[MACE-MPA-0 (machine-learned potential)] Ca3Zn2Ga in P-3m1: G_H = 23.70 GPa, E_VRH = 56.53 GPa, elastic stiffness coefficient c11 = 65.29 GPa, elastic stiffness coefficient c12 = 15.33 GPa, elastic stiffness coefficient c13 = 11.51 GPa, elastic stiffness coefficient c33 = 68.72 GPa